With HSE, we obtain for the N_O defect in melt-quenched amorphous InGaZnO4 (quench rate: 270 K/ps) (n-type limit (EF at the CBM), references ½N2 and ½O2) (remark: a learned potential made the glass; not checked against measurements, and a related check on crystals missed) a σ of the defect formation energy E^f over all sampled sites for q = +1 of 0.47 eV and a σ of the defect formation energy E^f over all sampled sites for q = -1 of 0.34 eV.

With DD-PBE0 on HSE06 geometries, we obtain for the (F_{O}–H_{i}) defect complex in alpha-quartz silicon(IV) oxide (charge -1, spin 1/2, about C1 symmetry, nucleus: Si with 3 O at 1.64 to 1.66 Å, 1 H at 1.82 Å and 1 Si at 2.58 Å, with the most spin) (remark: this charge is never the stable one; the isotropic part lacks core polarization) an isotropic hyperfine constant a(²⁹Si) of -792 MHz and an anisotropic part b of the silicon-29 hyperfine interaction (where A∥ = a + 2b) of -39.2 MHz.